Simulation summary

freestanding (110)-oriented HfO2 thin film 3 cation layers thick, cut from the ferroelectric orthorhombic Pca2_1 phase, polar c axis, bare surfaces; r2SCAN+rVV10 (remark: not checked against measurements; it may have no barrier to the lower form; only metastable); effective coordination number in cation layer 1 (counted from the surface, mean of both faces): 4.85; effective coordination number in cation layer 2 (counted from the surface, mean of both faces): 6.7
a free-standing (111) film of 4 cation layers cut from polar orthorhombic (Pca21) Hf0.5Zr0.5O2, polar axis c, Hf and Zr in alternate planes, 1×2 cell, with 1 × (O²⁻ added on the positive face and O²⁻ taken off on the negative face) per 91 Å² cell; r2SCAN+rVV10 (remark: not checked against measurements); effective coordination number in cation layer 1 (counted from the polarization's positive face): 5.5; effective coordination number in cation layer 2 (counted from the polarization's positive face): 6.5; effective coordination number in cation layer 3 (counted from the polarization's positive face): 6.7; effective coordination number in cation layer 4 (counted from the polarization's positive face): 5.6
freestanding (001)-oriented ZrO2 thin film 12 cation layers thick, cut from the ferroelectric orthorhombic Pca2_1 phase, c as the polar axis, 1×2 slab, 1 O²⁻ removed from the negative side and placed on the positive side in each 53 Å² cell; r2SCAN+rVV10 (remark: not checked against measurements); effective coordination number in cation layer 1 (counted from the polarization's positive face): 4.8; effective coordination number in cation layer 2 (counted from the polarization's positive face): 6.6; effective coordination number in cation layer 3 (counted from the polarization's positive face): 6.8; effective coordination number in cation layer 4 (counted from the polarization's positive face): 6.8; effective coordination number in cation layer 5 (counted from the polarization's positive face): 6.8; effective coordination number in cation layer 6 (counted from the polarization's positive face): 6.8